- MgAl2O4 (111)/LaBO3 (011) heterojunction: r²SCAN+rVV10 with HSE06 band edges valence offset (film less substrate) 0.08 eV, conduction offset (film less substrate) 0.62 eV
- Hf2Si on 6H-SiC(0001): DFT-r2SCAN interface energy 1.60 J/m²
- ThOS (001)/cubic PbTiO3 (100) heterojunction: r²SCAN+rVV10 with HSE06 band edges valence offset (film less substrate) -1.10 eV, conduction offset (film less substrate) -1.96 eV
- LiGa (100)/Sr3GeO (010) interface: r²SCAN+rVV10 with HSE06 band edges (remark: this method failed a lab check: a barrier's change between two metals on one substrate) electron barrier 0.79 eV, hole barrier -0.13 eV